Calculations on a surface Ru atom (bonded to H and 9 Ru; 1.2 Å below the adsorbate-free surface's top heavy atom) beside the adsorbed product of the step N2H4 → NHNH2* + H* (N2H4 dissociates at a bond to H) on Ru(0001)-(2×2) with 0.25 ML of O in hcp sites (surface concentration Γ = 0.99 nm⁻²) with RPBE ΔSCF on r2SCAN+rVV10 geometries (remark: the product may have lower forms) yield a Ru 3d5/2 core-electron binding energy (CEBE) from E_F on a scale anchored to one measured line of 279.54 eV and an E_B(Ru 3d5/2) − E_B(substrate Ru 3d5/2) of -0.45 eV.